Simulation summary

an In0.8125Al0.1875P/InP heterostructure (substrate: InP(110)) was studied in HSE06+SOC, where its electron barrier from the first layer into the second equals -0.179 eV, its hole barrier from the first layer into the second equals -0.051 eV, its calculated first layer's gap equals 1.614 eV and its calculated second layer's gap equals 1.384 eV. Within r2SCAN+rVV10, P63/mmc Zr3Al3C5(0001) on Pmmn Cu3Sn(021) is found to have a work of separation of 2.34 J/m², a shortest distance across of 2.45 Å and a contact potential of -1.49 eV. Within r2SCAN+rVV10 with HSE06 band edges, CaIr2P2(0001) (P3221) covered by Ca(111) (Fm-3m) (remark: this method failed a lab check: a barrier's change between two metals on one substrate) is found to have an electron barrier of 0.44 eV and a hole barrier of 0.23 eV. Within r2SCAN+rVV10, the Ir3Si(001) (I4/mcm)/Ba2ZnBi2(010) (Ibam) interface (remark: this method failed a lab check: work of separation) is found to have a work of separation of 2.13 J/m². Within DFT (r2SCAN), a Ru3W gate on a-HfSiO4 (remark: a learned potential made the glass) is found to have a work function of the parted electrode of 4.330 eV and a unrelaxed work of separation of 1.228 J/m². CuAlTe2(103) (I-42d) covered by Ta2AlC(0001) (P63/mmc) was studied in r2SCAN+rVV10 with HSE06 band edges (remark: this method failed a lab check: a barrier's change between two metals on one substrate), where its electron barrier equals 1.74 eV and its hole barrier equals 0.37 eV. a CuZn(110)/TiO2(001) (brookite type) stack was studied in r2SCAN+rVV10 (remark: this method failed a lab check: a work of adhesion's change between two substrates), where its work of separation equals 0.93 J/m², its work of adhesion (at most twice the metal's surface energy) equals 0.93 J/m² and its contact angle equals 115 degrees. Within dielectric-dependent PBE0, a-Pr0.7Al0.3O1.5 on Ge7Sn (remark: a learned potential made the glass; this method failed its lab check; 4f levels left out) is found to have a calculated insulator gap of 5.347 eV. Within r2SCAN with HSE06 band edges, crystalline NbZrC2 on amorphous ZrO2 (remark: a learned potential made the glass; doubtful) is found to have a hole barrier of 3.766 eV. Within r2SCAN+rVV10, the TaP(103) (I41md)/NaInSe2(10-14) (R-3m) interface is found to have a shortest distance across of 2.36 Å and an interface dipole of 1.08 eV. Within r2SCAN+rVV10, CuBr(110) (F-43m)/Si(110) (Fd-3m), coincidence cell 3 (remark: this method missed its lab check) is found to have a valence offset (film less substrate) of 0.06 eV and a conduction offset (film less substrate) of 0.18 eV. amorphous Ca0.8Ti0.2O1.2 on 4H-SiC was studied in r2SCAN with hybrid band edges (remark: a learned potential made the glass), where its hole barrier equals 2.749 eV. Fm-3m CaTe(100) on R-3c MgCO3(10-14) was studied in r2SCAN+rVV10, where its work of separation equals 0.58 J/m², its shortest distance across equals 2.45 Å and its interface dipole equals 0.11 eV. Within dielectric-dependent PBE0, a-La0.6Hf0.4O1.46N0.16 on 4H-SiC (remark: a learned potential made the glass) is found to have a calculated insulator gap of 4.579 eV. Within r2SCAN with HSE06 band edges, the 4H-SiC(000-1)/AuAl2 interface (remark: this method failed its lab check) is found to have an electron barrier of 2.22 eV and a hole barrier of 0.92 eV. SrGeO3/La0.5Bi0.5AlO3 on SrGeO3(001) was studied in a dielectric-dependent hybrid+SOC (remark: this method failed a lab check: barrier for electrons), where its electron barrier from the first layer into the second equals 2.084 eV. a Pt(111)/scheelite-structured CaWO4(001) stack was studied in r2SCAN+rVV10, where its spacing equals 2.25 Å. Within r2SCAN+rVV10 with HSE06 band edges, GeO2(100) (P42/mnm) covered by Sr(10-10) (P63/mmc) (remark: this method failed a lab check: a barrier's change between two metals on one substrate) is found to have an electron barrier of -0.30 eV and a hole barrier of 4.05 eV. Within r2SCAN+rVV10 with HSE06 band edges, MgTe2(100) (Pa-3) covered by Nb5B6(010) (Cmmm) (remark: this method failed a lab check: a barrier's change between two metals on one substrate) is found to have an electron barrier of 0.19 eV and a hole barrier of 1.55 eV. a RuAl(110)/Mg-terminated cubic perovskite-structured KMgF3(001) stack was studied in r2SCAN+rVV10 (remark: this method failed a lab check: a work of adhesion's change between two substrates), where its work of separation equals 0.52 J/m², its work of adhesion (at most twice the metal's surface energy) equals 0.52 J/m² and its contact angle equals 144 degrees. Sr2Si(100) (Pnma)/Ge(111) (Fd-3m) was studied in r2SCAN+rVV10 with HSE06 band edges, where its valence offset (film less substrate) equals -0.40 eV and its conduction offset (film less substrate) equals -0.28 eV. Within r2SCAN with HSE06's opening, the BO_x-layered amorphous SiO2/largely crystalline HfO2 stack (remark: a learned potential made the glass) is found to have a calculated slab gap of 5.090 eV. In0.75Al0.25As/InAs0.25P0.75 on InP(001) was studied in HSE06+SOC, where its electron barrier from the first layer into the second equals 0.002 eV, its hole barrier from the first layer into the second equals 0.213 eV, its calculated first layer's gap equals 0.878 eV and its calculated second layer's gap equals 1.094 eV. Within r2SCAN with HSE06 band edges, the AlSb(110)/CoGa3 interface (remark: this method failed its lab check) is found to have an electron barrier of 0.96 eV and a hole barrier of 0.61 eV.